r2SCAN meta-GGA predicts that ZrNbVN (P4mm) has a N(E) within ~0.4 eV of E<sub>F</sub> of 0.792 states/eV per atom.
HSE06 hybrid DFT gives DyAgSb2 (P4/nmm) a theoretical E<sub>gap</sub> of 0.0 eV.
HSE06 hybrid DFT gives a W dopant on a vanadium site (W<sub>V</sub>) (4-fold site) in triclinic MgV<sub>4</sub>O<sub>10</sub> (No. 2) (1 of 8 replaced) (remark: doubtful: the result may owe much to the strain of another method's geometry) a theoretical largest energy gap near the Fermi level of 1.031 eV and a theoretical HOMO-LUMO energy gap ΔE<sub>HL</sub> of 1.031 eV.
GGA-PBEsol gives tetragonal ScSi<sub>2</sub>TaO<sub>8</sub> (No. 119) a theoretical E<sub>gap</sub> of 3.7 eV.